Simulation summary

Formula, Symmetry, Theory, Result
BiSeCl, P6_3mc, PET-OMAD-S+D3(BJ) (machine-learned potential), cell volume per atom 27.4 Å^3/atom
SrCa2NAs, P4/mmm, PBEsol, cell volume per atom 22.4 Å^3/atom
Sr3Ga3Ge2SbO14, P321, PBEsol, lowest optical-branch frequency at the BZ center (negative for an imaginary mode) 43.11 cm⁻¹
Al3GaN2AsP, Cm, HISS, cell volume per atom 15.2 Å^3/atom